First-principles data

Formula & Space group & Case & Theory & Remark & Result \\
\hline
InGaZnO$_4$ & P2/m, No. 10 & point defect Ga$_{\mathrm{i}}$, Ga and Zn ordered in rows, charge +2, spin 1/2, about Cs symmetry, nucleus: O with 1 Ga at 2.00 Å and 3 In at 2.12 to 2.21 Å, 2.12 Å from the atom with the most spin & r2SCAN on HSE06 geometries & this charge is never the stable one & quadrupole coupling eQVzz/h of ¹⁷O -1.61 MHz; net spin on the atom (in its Voronoi cell) 0.060 electrons \\
tBuOH adsorbed on α-quartz SiO2(0001) with 9.7 geminal silanols per nm² & - & coverage 0.70 per nm², intact & HSE06-D3//r2SCAN+rVV10 & the same calculation in r2SCAN+rVV10 missed its lab check & adsorption energy (negative if bound) -0.75 eV \\